DFT results

crystal	space group	case	method	remark	result
a-Al2O3 between platinum (111) contacts	-	Al atom (bonded to 6 O at 1.79 to 2.27 Å; 3.9 Å into the amorphous Al2O3 from the electrode's outer plane) in a stack	LAK ΔSCF on r2SCAN geometries	atoms' shifts narrowly missed their lab check; one small model of the interface; the shift's zero is unsure by a few tenths of an eV; the frozen core made Al's shifts 12% off in test molecules	core-level Al 2p binding-energy shift (relative to the mean line 3 to 5.5 Å from the metal in the amorphous Al2O3) 0.01 eV
SiHF/t-MoSi2(112) (Si-terminated)	-	-	r2SCAN+rVV10//rev-vdW-DF2	the same calculation in rev-vdW-DF2 missed its lab check	formation energy (against HF(g), SiH4(g) and H2(g)) -1.83 eV
a-HfO2 slab with 6.7 surface OH per nm²	-	reaction Mo(C6H6)2 → Mo(C6H6)* + C6H6, A = 1.19 nm² per cell	r2SCAN+rVV10	this method missed its lab check on barriers; a lower path may exist; one patch of a glass that a learned potential made; the saddle covers only part of the step; the saddle may be that of another motion	activation barrier (from the adsorbed state) 1.67 eV
Ru	P63/mmc	substrate-free layer, 1.07 nm thick, parallel to the (0001) plane, slab of 5 atomic layers, ordered F adlayer (7.9 atoms/nm²) on the top surface, 300 K, transport along [11-20]	r2SCAN meta-GGA	not checked against measurements	ballistic conductance per width 19.3 G₀/nm; ballistic conductance per cross-sectional area 1.40 ×10¹⁵ S/m²; ratio to the bulk's ballistic conductance per area 0.960; ratio to the bulk's conductivity (at the same constant relaxation time) 0.705; ratio to the clean film's ballistic conductance (along the same crystal direction) 0.792
amorphous SiO2 surface with OH at an areal density of 4.1 nm⁻²	-	F atom (bonded to B; accepting 2 H bonds from O) of intact adsorbed BF3, adsorbate coverage of 0.69 per nm²	r2SCAN on r2SCAN+rVV10 geometries	one small patch, and a learned potential made the glass; the surface is metastable, as it has a lower form; at best metastable, as a reacted form is lower	Bader charge of F (ground state) -0.85 e; Bader charge of F (with the core hole, counting its charge) -0.03 e; adsorbate's gain of Bader electrons with the core hole (which overstates the charge transfer) 0.11
gaseous Hf(OMe)3	-	name: trimethoxohafnium	ωB97M-V//ωB97X-D3(BJ)	not checked against measurements	vertical ionization energy 6.22 eV; adiabatic ionization energy 5.93 eV; vertical electron affinity 0.28 eV; adiabatic electron affinity 0.34 eV; anion vertical detachment energy 0.36 eV
ordered In0.75Al0.25As	P-43m	interstitial Ru atom, alloy with an ordered atomic arrangement	HSE06 hybrid DFT	a lower state may be missing; spin-orbit coupling matters here, and is left out; less sure for a partly filled d or f shell; this method missed its lab check	transition level above valence band (+1/0) 0.67 eV; transition level below conduction band (+1/0) 0.36 eV
gaseous MoCl3(OH)2	-	-	PBE0-D3(BJ)	-	dipole moment 2.21 D; HOMO energy -7.48 eV; calculated HOMO-LUMO gap 2.76 eV; zero-point energy 81.7 kJ/mol; standard entropy at 298 K 407 J/(mol K); harmonic wavenumber of the strongest infrared band 655 cm-1
Mg/Ti co-substituted wurtzite AlN with cation-site fractions of 25% Mg and 25% Ti	-	cell and ions relaxed to zero stress, single Al24Mg12Ti12N48 SQS cell	HSE06 hybrid DFT	-	static permittivity perpendicular to c (at fixed strain) 9.69; static permittivity along c (at fixed strain) 12.20
wurtzite Al0.75Sc0.25N with Hf on 6.25% of the cation sites and compensating vacancies on 2.08% of the cation sites	-	(0001) film at +2% biaxial strain, one quasi-random Al32Sc12Hf3N48 cell, single domain	DFT (PBEsol)	not checked against measurements	piezoelectric constant e31 -0.72 C/m²; piezoelectric constant e15 -0.10 C/m²; piezoelectric constant e31,f of a clamped film -4.96 C/m²
gaseous CoCl(NH2)	-	name: amidochlorocobalt	ωB97M-V without VV10//ωB97X-D3(BJ)	not checked against measurements	mean static electronic polarizability 8.13 Å³
clean (001) surface of C54-type TiSi2	-	tricarbonyl(trimethylenemethane)ruthenium adsorbed on a full inhibitor layer of 3-hexyne (bound by hexyne → C6H9* + H*; 2.6 per nm²), less one molecule per cell,, 1.57 nm² supercell, gas pressure 10 Pa	transition-state theory on r2SCAN+rVV10	not checked against measurements; the slab has a lower form; with estimated vibrations	log10 of the equilibrium fractional coverage by the intact molecule, ignoring reactions (250 °C) -5.3
Al2O3	-	primary Al recoil, corundum lattice, 190-atom box at 0 K, struck atom with 6 bonds to O, knock-on direction tilted roughly 3° from [10-10], 37° from heading straight at a bonded atom, Al atom 2.7 Å ahead lying 0.6 Å off the initial line of flight	r2SCAN molecular dynamics	this method missed its lab check in oxides; from the kinematics of one head-on collision with a free atom	minimum H ion energy to give the threshold recoil (for any lasting damage) 611 eV; minimum He ion energy to give the threshold recoil (for any lasting damage) 188 eV; minimum B ion energy to give the threshold recoil (for any lasting damage) 104 eV; minimum F ion energy to give the threshold recoil (for any lasting damage) 87.4 eV; minimum Ar ion energy to give the threshold recoil (for any lasting damage) 88.1 eV; minimum As ion energy to give the threshold recoil (for any lasting damage) 109 eV
bixbyite In2O3	Ia-3	N on O's site next to N on O's site, charge +3, spin 1/2, about C1 symmetry, nucleus: In with 5 O at 2.09 to 2.20 Å and 1 N at 2.45 Å, 3.25 Å from the atom with the most spin	DD-PBE0 on HSE06 geometries	-	quadrupole coupling eQVzz/h of ¹¹⁵In 172 MHz; net spin on the atom (in its Voronoi cell) 0.025 electrons
bismuth-doped germanium (Fd-3m) with a substitutional dopant concentration of 6.8×10²⁰ cm⁻³ (1.56 at.%)	-	periodic arrangement of neutral dopant atoms, undoped bulk r2SCAN cell dimensions, without spin-orbit coupling, E_CBM evaluated at L	TASK on r2SCAN geometries	not checked against measurements	Fermi level above the conduction band edge (undoped host with as many electrons in rigid bands) 0.418 eV; density of states at the Fermi level (undoped host with as many electrons in rigid bands) 3e+21 per eV per cm³
amorphous InGaZnO4 of low density (5.53 g/cm³)	-	O atom (bonded to 2 In, 1 Ga and 2 Zn; to 1 In, 1 Ga and 2 Zn without the defect; 2.54 Å from the defect) at an O vacancy holding one H (charge +1; as H on metal; the missing O was bonded to 3 In and 1 Ga; nearest metals Ga at 1.9 Å, In at 2.3 Å, In at 2.4 Å, In at 2.5 Å and In at 3.0 Å)	HSE06 on r2SCAN geometries	such values missed their lab check; a learned potential made the glass	quadrupole coupling C_Q of ¹⁷O 0.91 MHz
Si adsorbed on free-standing single-layer 2H-MoSe2	-	-	r2SCAN+rVV10	the carrier is lower when delocalised; the same atoms are lower as another defect; such values missed their lab check	transition level above valence band (0/-1) 1.94 eV; transition level below conduction band (0/-1) -0.37 eV; transition level relative to the vacuum level (0/-1) -3.64 eV
isolated neutral Li–Ag atom pair	-	most stable electronic state found, E = 0 for the dissociated atoms	scalar-relativistic Hartree-Fock	not checked against measurements	interaction energy (1.4 Å apart) 5.599 eV; interaction energy (1.5 Å apart) 3.772 eV; interaction energy (1.6 Å apart) 2.499 eV; interaction energy (1.8 Å apart) 0.936 eV; interaction energy (2 Å apart) 0.116 eV
the aqueous oxidation of the Si-Si bond of SiH(SiH3)F-SiH3 (a cluster model of silicon) by peracetic acid	-	3 further explicit waters, etchant at 1 mol/L, multistep oxidation	ωB97M-V/SMD//B3LYP-D4	this method missed its lab check	Gibbs energy of the reactant complex relative to the separated reactants (25 °C) 19.7 kJ/mol; Gibbs energy of the first transition state relative to the separated reactants (Si-O forms and 2 H transfers, 25 °C) 40.5 kJ/mol; Gibbs energy of the intermediate relative to the separated reactants (adduct, 25 °C) 37.3 kJ/mol; Gibbs energy of the second transition state relative to the separated reactants (Si-O forms, Si-Si breaks, O-O breaks and 2 H transfers, 25 °C) 76.3 kJ/mol; Gibbs energy of the product complex relative to the separated reactants (25 °C) -511.9 kJ/mol
reaction acac* → CH3C(CH)O* + CH3CO* on Al/Rh-terminated RhAl(110)	-	acac: acetylacetonate	r2SCAN+rVV10//rev-vdW-DF2	not checked against measurements	reaction energy (each species adsorbed separately) -0.03 eV
cleavage of the Si–N bond of the silicon nitride cluster model Si(OH)3-NHSiH3 by H3PO4 in aqueous solution	-	3 added explicit waters, c(etchant) = 1 mol/L, along the associative path	LC-ωPBE-D3(BJ)/SMD//B3LYP-D4	this method missed its lab check	Gibbs energy of the reactant complex relative to the separated reactants (25 °C) 26.3 kJ/mol; Gibbs energy of the first transition state relative to the separated reactants (Si-O forms, 25 °C) 43.8 kJ/mol; Gibbs energy of the intermediate relative to the separated reactants (adduct, 25 °C) 1.9 kJ/mol; Gibbs energy of the second transition state relative to the separated reactants (Si-N breaks, 25 °C) 21.9 kJ/mol; Gibbs energy of the product complex relative to the separated reactants (25 °C) -36.2 kJ/mol
amorphous In-Ga oxide (In:Ga = 1:1)	-	Ga atom (bonded to 4 O; to 5 O without the defect; 2.34 Å from the defect) at an O vacancy holding two H (charge +2; as one H on metal and a hydroxyl; the missing O was bonded to 1 In and 2 Ga; nearest metals Ga at 1.6 Å, In at 2.1 Å, Ga at 2.7 Å, Ga at 3.0 Å and In at 3.2 Å)	r2SCAN meta-GGA	such values missed their lab check; a learned potential made the glass	quadrupole coupling C_Q of ⁷¹Ga 20.9 MHz; field-gradient asymmetry η 0.35
reaction 2 Ni(Me-amd)2(g) + SiH2Cl2(g) → Ni2Si(s) + 3 HMe-amd(g) + CH3NCCH2(g) + HCN(g) + 2 HCl(g)	-	HMe-amd: N,N'-dimethylacetamidine, Me-amd: N,N'-dimethylacetamidinate	ωB97M-V with measured sublimation enthalpies and rev-vdW-DF2's formation energy of the solid	this method missed its lab check	reaction enthalpy at 298 K 0.01 eV
shorted FeCAP made of (111)-oriented Pca21 Hf0.5Zr0.5O2 and Ru(0001) electrodes	-	single-domain ordered-alloy slab with 6 cation planes, hexagonal close-packed ruthenium strained to match it, abrupt contacts, P = 0 for cubic fluorite, fluorine excess of 1/2 per outermost cation at the top contact, P directed away from it	PBEsol on r2SCAN+rVV10 geometries	not checked against measurements	shift of the top interface's electron barrier from the stoichiometric interface's -0.03 eV